PBE+U run on CoZrO3 (space group R3c), on the lattice of MnZrO3 finished: magnetic moment = 0.00 μB/atom
vdW-DF-cx run on Ni3Co3Fe2 (space group P4mm) finished: magnetic moment = 1.45 μB/atom
vdW-DF-cx run on FeV2O6, nanosheet finished: magnetic moment = 0.49 μB/atom
r2SCAN run on Co3Pd (space group Imm2), -3% uniaxial strain along [100] finished: magnetic moment = 1.46 μB/atom
BLYP run on LiNbO3-type TiMnO3, at a pressure of 2 GPa finished: magnetic moment = 0.00 μB/atom
LAK run on MnNiAgCd (space group P4mm) finished: magnetic moment = 1.17 μB/atom
LDA run on Ni3Pt (space group Fm-3m) finished: magnetic moment = 0.00 μB/atom; vs observed: Ni0.75Pt0.25 (alloy): saturation moment per atom = 0.44 μB
HSEsol run on PtSnVSe6 (space group P3m1), +2% (0001) biaxial strain finished: magnetic moment = 0.16 μB/atom
r2SCAN run on Fe4CrB2Si (space group I4/mcm) finished: magnetic moment = 1.10 μB/atom
PBEsol run on Ru2BaSrO6 (space group P4/mmm), -1% (001) biaxial strain finished: magnetic moment = 0.32 μB/atom
r2SCAN+rVV10 run on CuFeC2O6 (space group R-3) finished: magnetic moment = 0.50 μB/atom
PBE0 run on CrNaP2S7 (space group C2) finished: magnetic moment = 0.27 μB/atom